* Co$_2$Rh$_5$Pt (space group No. 139): PET-OMat-S (machine-learned potential) (remark: without LO-TO splitting) top zone-centre optical mode 259 cm⁻¹
* YSc$_2$Sn$_4$ (space group No. 71): r²SCAN (remark: without LO-TO splitting) top zone-centre optical mode 230 cm⁻¹
* IrSbTe (space group Pmn21): MACE-MPA-0 (machine-learned potential) (remark: without LO-TO splitting) top zone-centre optical mode 204 cm⁻¹
* C16H20S2 (space group P-1), at 2 GPa: r²SCAN+D3(BJ) (remark: without LO-TO splitting) top zone-centre optical mode 3217 cm⁻¹
* VMn$_2$GaO$_6$ (space group No. 146): CHGNet 0.3.0 (machine-learned potential) (remark: without LO-TO splitting) top zone-centre optical mode 618 cm⁻¹
* Ca$_8$Te$_3$SeF$_8$ (space group No. 12): SevenNet-0 (machine-learned potential) (remark: without LO-TO splitting) top zone-centre optical mode 306 cm⁻¹
* Mg$_4$Be$_3$S$_6$Se (space group No. 160): SevenNet-0 (machine-learned potential) (remark: without LO-TO splitting) top zone-centre optical mode 617 cm⁻¹
* VNbCN (space group No. 12): PET-MAD-S 1.6 (machine-learned potential) (remark: without LO-TO splitting) top zone-centre optical mode 637 cm⁻¹
* P$_4$SiSe$_8$ (space group No. 216): SevenNet-0 (machine-learned potential) (remark: without LO-TO splitting) top zone-centre optical mode 387 cm⁻¹
* Zr$_6$GeSb (space group No. 200): MACE-MPA-0 (machine-learned potential) (remark: without LO-TO splitting) top zone-centre optical mode 204 cm⁻¹
* NiAuSn4 (space group P4/mmm): PET-OMat-S (machine-learned potential) (remark: without LO-TO splitting) top zone-centre optical mode 145 cm⁻¹
* SrCu$_6$F$_8$ (space group No. 148): PET-MAD-S 1.6 (machine-learned potential) (remark: without LO-TO splitting) top zone-centre optical mode 405 cm⁻¹
* Sr$_2$CuMnO$_3$Se (space group No. 129): MACE-MPA-0 (machine-learned potential) (remark: without LO-TO splitting) top zone-centre optical mode 495 cm⁻¹
* TlTaF$_8$ (space group No. 38): PET-MAD-S 1.6 (machine-learned potential) (remark: without LO-TO splitting) top zone-centre optical mode 709 cm⁻¹
* FrKNaBi (space group No. 164): GGA-PBEsol (remark: without LO-TO splitting) top zone-centre optical mode 138 cm⁻¹
* Y$_2$Au$_3$Si (space group No. 25): MACE-MPA-0 (machine-learned potential) (remark: without LO-TO splitting) top zone-centre optical mode 298 cm⁻¹
* NaPtO$_6$I (space group No. 149): MACE-MPA-0 (machine-learned potential) (remark: without LO-TO splitting) top zone-centre optical mode 587 cm⁻¹
* Ag6O2ClBr (space group Cmmm): r²SCAN (remark: doubtful; without LO-TO splitting) top zone-centre optical mode 402 cm⁻¹
* Cd4SeSTe2 (space group No. 39): GGA-PBEsol (remark: without LO-TO splitting) top zone-centre optical mode 262 cm⁻¹
* Zn$_7$Cu (space group No. 69): MACE-MPA-0 (machine-learned potential) (remark: without LO-TO splitting) top zone-centre optical mode 156 cm⁻¹
* PbSi$_6$CGe$_6$ (space group No. 160): MACE-MPA-0 (machine-learned potential) (remark: without LO-TO splitting) top zone-centre optical mode 468 cm⁻¹
* Mn$_2$FePb$_3$ (space group No. 65): LDA (remark: without LO-TO splitting) top zone-centre optical mode 246 cm⁻¹
* fluorite-type AuAl$_2$: r²SCAN+D4 (remark: without LO-TO splitting) top zone-centre optical mode 272 cm⁻¹
* Ni$_5$B$_2$ (space group No. 65): GGA-PBEsol (remark: without LO-TO splitting) top zone-centre optical mode 653 cm⁻¹
* Ge$_3$Sn$_3$Se$_4$Te$_2$ (space group No. 12): PET-OMAD-S (machine-learned potential) (remark: without LO-TO splitting) top zone-centre optical mode 149 cm⁻¹
* Fe$_2$WCSn (space group No. 123): HSE06 (remark: without LO-TO splitting) top zone-centre optical mode 623 cm⁻¹
* AgCuCoSn (space group Pmmm), +1.5% shear strain between [010] and [100]: GGA-PBEsol (remark: without LO-TO splitting) top zone-centre optical mode 220 cm⁻¹
* CaScAgTe3 (space group Cmcm): PET-OMAD-S (machine-learned potential) (remark: without LO-TO splitting) top zone-centre optical mode 219 cm⁻¹
* CdPb5S2Se4 (space group P1): PET-MAD-S 1.6 (machine-learned potential) (remark: without LO-TO splitting) top zone-centre optical mode 194 cm⁻¹
* CaLaSe$_2$ (space group No. 123): LDA (remark: without LO-TO splitting) top zone-centre optical mode 202 cm⁻¹
* V$_2$Ir (space group No. 139): HSE06 (remark: without LO-TO splitting) top zone-centre optical mode 387 cm⁻¹
* AlB$_6$As$_7$ (space group No. 146): GFN1-xTB (tight binding) (remark: without LO-TO splitting) top zone-centre optical mode 668 cm⁻¹